According to rev-vdW-DF2, PH3 adsorbed on Si-terminated Mo3Si(110) (remark: this method missed its lab check) has an adsorption energy E_ads (negative = bound) of -1.33 eV. According to r²SCAN+rVV10, GaEt3 adsorbed on a free monolayer of MoS2 (coverage 0.72 per nm², intact) (remark: not checked against measurements) has an adsorption energy (negative if bound) of -0.72 eV. According to HSE06-D3//r²SCAN+rVV10, TiBr4/α-cristobalite SiO2(101), single-silanol density 4.9 nm⁻² (coverage 0.61 × 10¹⁴ cm⁻², molecular state) (remark: the same calculation in r2SCAN+rVV10 missed its lab check) has an adsorption energy (negative if bound) of -0.83 eV. At the RPBE-D3//r²SCAN+rVV10 level, NF3 on the (0001) face of β-Si3N4 with surface densities of 6.0 nm⁻² F and 6.0 nm⁻² NH (coverage 0.67 × 10¹⁴ cm⁻², molecular state) (remark: not checked against measurements) shows an adsorption energy (negative if bound) of -0.13 eV. At the RPBE-D3//r²SCAN+rVV10 level, CH2F2 adsorbed on Si(100)-(2×1), with one Cl on each dimer atom (coverage 0.85 per nm², intact) (remark: not checked against measurements) shows an adsorption energy (negative if bound) of -0.14 eV. According to ωB97M-V//r²SCAN+rVV10, bare m-HfO2(-111) with adsorbed SF6 (coverage 0.76 × 10¹⁴ cm⁻², molecular state) (remark: not checked against measurements) has an adsorption energy (negative if bound) of -0.44 eV. At the rev-vdW-DF2 level, Mo(PF3)6 adsorbed on Mo(110) with an N precoverage of 4.6 nm⁻² (surface cell area 1.75 nm²) (remark: this method missed its lab check on clean surfaces; the search may have missed a lower arrangement of the layer) shows an adsorption energy E_ads (negative = bound) of -0.55 eV and an adsorption energy penalty vs. the clean surface (positive = weaker binding) of -0.11 eV. At the RPBE-D3//r²SCAN+rVV10 level, Si0.5Ge0.5(100)-(2×1) with H-capped dimers (one H per dimer atom) and adsorbed COS (coverage 0.82 × 10¹⁴ cm⁻², molecular state) (remark: not checked against measurements; one random arrangement of the alloy) shows an adsorption energy (negative if bound) of -0.21 eV. At the HSE06-D3//r²SCAN+rVV10 level, ZrCp(NMe2)3 adsorbed on fluorinated wurtzite ZnO(10-10), with 11.9 F per nm² (coverage 0.50 × 10¹⁴ cm⁻², molecular state) (remark: not checked against measurements; the surface is metastable, as it has a lower form; a bond of the surface opens) shows an adsorption energy (negative if bound) of -2.51 eV. At the rev-vdW-DF2 level, EtOH/Ru(0001) (clean surface) (coverage 0.99 × 10¹⁴ cm⁻², molecular state) (remark: the same calculation in r2SCAN+rVV10 missed its lab check) shows an adsorption energy (negative if bound) of -0.84 eV. According to RPBE-D3//r²SCAN+rVV10, ReO3Me adsorbed on hydroxylated α-Al2O3(0001), with 15.3 bridging OH per nm² (coverage 0.73 × 10¹⁴ cm⁻², molecular state) (remark: not checked against measurements) has an adsorption energy (negative if bound) of -0.93 eV. According to r²SCAN+rVV10, AlMe2Cl adsorbed on fluorinated anatase TiO2(101), with 5.2 terminal F and 5.2 bridging F per nm² (coverage 0.86 per nm², intact) (remark: not checked against measurements; counts from the monomer, though the vapour can be largely dimers; a bond of the surface opens) has an adsorption energy (negative if bound) of -0.86 eV. According to r²SCAN+rVV10//rev-vdW-DF2, cyclo[CH2CH2CH2CHCH] adsorbed on Ni/Si-terminated NiSi(010) (axes b < a < c) (remark: the same calculation in rev-vdW-DF2 missed its lab check) has an adsorption energy E_ads (negative = bound) of -2.30 eV and a reaction energy of formation from gaseous CH4 and gaseous H2 of 3.12 eV. At the vdW-DF2 level, H2O2(ads) on TiN(111) with NH termination, one NH on every next nitrogen lattice site (coverage 1.08 × 10¹⁴ cm⁻², molecular state) (remark: not checked against measurements; an idealized termination; at best metastable, as a reacted form is lower in r2SCAN+rVV10) shows an adsorption energy (negative if bound) of -0.34 eV. At the rev-vdW-DF2//r²SCAN+rVV10 level, RuO4 adsorbed on bare monoclinic WO3(001) (coverage 0.92 per nm², intact) (remark: not checked against measurements) shows an adsorption energy (negative if bound) of -0.60 eV. At the vdW-DF2 level, CO adsorbate on the clean (110) surface of tungsten (coverage 0.88 × 10¹⁴ cm⁻², molecular state) (remark: the same calculation in r2SCAN+rVV10 missed its lab check) shows an adsorption energy (negative if bound) of -1.28 eV. At the rev-vdW-DF2//r²SCAN+rVV10 level, SiHMe3 adsorbed on Ge(100)-(2×1), with one Cl on each dimer atom (coverage 0.78 × 10¹⁴ cm⁻², molecular state) (remark: not checked against measurements) shows an adsorption energy (negative if bound) of -0.24 eV. According to rev-vdW-DF2, HCN adsorbed on Ir(111) precovered with 3.9 C per nm² (1.03 nm² cell) (remark: this method missed its lab check on clean surfaces; the search may have missed a lower arrangement of the layer) has an adsorption energy E_ads (negative = bound) of -1.03 eV and an adsorption energy penalty vs. the clean surface (positive = weaker binding) of 0.38 eV. According to rev-vdW-DF2//r²SCAN+rVV10, O2/a-Si2N2O (surface groups per nm²: 1.7 NH2, 3.4 OH, 3.4 NH) (coverage 0.85 × 10¹⁴ cm⁻², molecular state) (remark: not checked against measurements; one small patch, and a learned potential made the glass; the surface is metastable, as it has a lower form; at best metastable, as a reacted form is lower in r2SCAN+rVV10) has an adsorption energy (negative if bound) of -0.13 eV. According to optB88-vdW//rev-vdW-DF2, SiFI3 adsorbed on δ-Ni2Si(100) (b < a < c setting) with Ni termination (remark: the same calculation in rev-vdW-DF2 missed its lab check) has an adsorption energy E_ads (negative = bound) of -1.83 eV and a ΔEf [HF(g)/SiH4(g)/HI(g)/H2(g) reference] of -5.10 eV. At the ωB97M-V//r²SCAN+rVV10 level, EtOH adsorbed on a free monolayer of WSe2 (coverage 0.66 per nm², intact) (remark: not checked against measurements) shows an adsorption energy (negative if bound) of -0.33 eV. At the RPBE//rev-vdW-DF2 level, H2 adsorbate on the silicon-terminated (112) face of tetragonal-phase MoSi2 (remark: the same calculation in rev-vdW-DF2 missed its lab check) shows an adsorption energy E_ads (negative = bound) of 0.02 eV. At the RPBE-D3//r²SCAN+rVV10 level, NH2 adsorbed on a free sheet of graphene (coverage 0.77 per nm², intact) (remark: not checked against measurements) shows an adsorption energy (negative if bound) of -0.17 eV. According to HSE06-D3//r²SCAN+rVV10, RuCp2 adsorbed on fluorinated β-Ga2O3(010), with 2.9 terminal F and 8.7 bridging F per nm² (coverage 0.73 × 10¹⁴ cm⁻², molecular state) (remark: not checked against measurements; the surface is metastable, as it has a lower form; a bond of the surface opens) has an adsorption energy (negative if bound) of -1.45 eV. At the r²SCAN+rVV10 level, P(OMe)3 adsorbed on bare Cu(111) (coverage 1.14 per nm², intact) (remark: this method missed its lab check) shows an adsorption energy (negative if bound) of -1.75 eV. At the vdW-DF2 level, AlCl3 adsorbed on bare θ-TaN(0001), ending in Ta (coverage 1.12 per nm², intact) (remark: the same calculation in r2SCAN+rVV10 missed its lab check; counts from the monomer, though the vapour can be largely dimers; the surface is metastable, as it has a lower form; at best metastable, as a reacted form is lower in r2SCAN+rVV10) shows an adsorption energy (negative if bound) of -1.84 eV. At the r²SCAN+rVV10//rev-vdW-DF2 level, BH2N(C(CH3)(NCH(CH3)2))(CH(CH3)2) on Co(0001) (remark: the same calculation in rev-vdW-DF2 missed its lab check) shows an adsorption energy E_ads (negative = bound) of -2.66 eV and a ΔEf [BH3(g)/NH3(g)/CH4(g)/H2(g) reference] of 3.54 eV. According to rev-vdW-DF2//r²SCAN+rVV10, HfCl4 precursor or reactant on a fluorinated monoclinic ZrO2(-111) surface with 18.0 fluorine atoms per nm² (coverage 0.75 × 10¹⁴ cm⁻², molecular state) (remark: not checked against measurements; the surface is metastable, as it has a lower form; a bond of the surface opens) has an adsorption energy (negative if bound) of -0.52 eV.